Computed values

monoclinic iron vanadium oxide (Fe<sub>3</sub>VO<sub>6</sub>) (C2/m) by r²SCAN+U → ρ<sub>calc</sub> 4.76 g cm⁻³
cubic silver hexachloroplatinate (Fm-3m) by r²SCAN+rVV10 → ρ<sub>calc</sub> 5.16 g cm⁻³, energy relative to the most stable decomposition products 161 meV atom⁻¹, cohesive energy per atom 2.82 eV per atom